DFT results

compound & symmetry & case & theory & energy at which optical absorption first reaches 10 per micrometre [eV] & R(589 nm) [%] & real part of the complex refractive index at 589 nm & extinction coefficient at 589 nm & real part of the complex refractive index at 193 nm & extinction coefficient at 193 nm \\
\hline
Cl3Np & #176 & - & r²SCAN & 3.932 & 12.22 & 2.074 & 0.024 & 2.519 & 0.446 \\
BaI6SrTl2 & #146 & +4.5% strain applied along the [0001] axis & mBEEF & 4.267 & 10.72 & 1.973 & 0.000 & 1.491 & 1.212 \\
2H-Te2W & - & at 2 gigapascals & rev-vdW-DF2 & 1.373 & 47.70 & 4.892 & 1.643 & 1.648 & 2.236 \\
AtLu3O4 & #123 & - & LC-ωPBE & 9.188 & 8.346 & 1.812 & 0.000 & 1.961 & 0.000 \\